Calculated properties

Sc3TiBi2P2 (space group P3m1) | DFT-r2SCAN | crystallographic density D_x 6.396 g/cc | mean nearest-neighbor separation 2.684 Å | cell length a 3.812 Å | cell length c 13.67 Å | average nearest-neighbor distance at the 3-coordinate Sc site 2.622 Å
Ba3Sc2Cu2O5S2 (space group I4/mmm) | GAM | hole effective mass m_h* harmonically averaged over directions 1.367 m0
ZnAlGaSe4 (space group I-4) | DFT-r2SCAN (remark: doubtful: it includes the strain energy of another functional's geometry) | formation energy -0.88 eV per atom
CaAgAsO4 (space group I-4) | DFT-HSE06 | formation energy -1.69 eV per atom
RbZnAs (space group P63/mmc), on the lattice of KZnAs | DFT-PBEsol | calculated VBM–CBM gap 0.55 eV
CuNiO2 (space group C2/m), +1% biaxial strain in the (001) plane | DFT-PBEsol | mean density of states in a window of roughly ±0.2 eV centred on E_F 0.302 states/eV per atom | average v_F 2.448 10⁵ m/s | spin polarisation in the vicinity of the Fermi level 83.12 % | largest atomic spin magnetic moment 1.114 μB | strain-induced change in total energy 1.293 meV/atom | mean biaxial stress (tension positive) 2.248 GPa
NiPd (space group R-3m) | DFT-r2SCAN | magnetization M 0.57 μB per atom
BaSrBeAs2 (space group Cm) | r2SCAN+SOC | mean density of states in a window of roughly ±0.4 eV centred on E_F 0.087 states/eV per atom | energy of mixing ΔE_mix (reference states: Sr2BeAs2 and Ba2BeAs2, both in space group Cmc21) 10.55 meV/atom
InSH (space group P-6m2) | DFT-HSE06 | mean density of states in a window of roughly ±0.2 eV centred on E_F 0.174 states/eV per atom | average v_F 7.016 10⁵ m/s
CuPS (space group Pnma) | DFT-HSE06 (remark: doubtful) | calculated VBM–CBM gap 0.53 eV
Rh4TiAl5 (space group P4/mmm) | PET-OMat-S (machine-learned potential) | polycrystalline shear modulus in the Voigt-Reuss-Hill approximation 89.00 GPa | Young's modulus (Voigt–Reuss–Hill average) 225.3 GPa | elastic modulus C11 279.3 GPa | elastic modulus C12 97.26 GPa | elastic modulus C13 116.6 GPa | elastic modulus C33 227.5 GPa
CrB-type YGe (space group Cmcm), +1.2% shear strain between [010] and [100] | DFT-r2SCAN | mean nearest-neighbor separation 2.828 Å | minimum first-shell distance around Ge 2.687 Å | distance from germanium to the furthest atom in its first coordination sphere 3.229 Å